Compound	Symmetry	Theory	Theoretical band gap [eV]
cubic Ca3NTe	Pm-3m, cubic	HSE06	0.0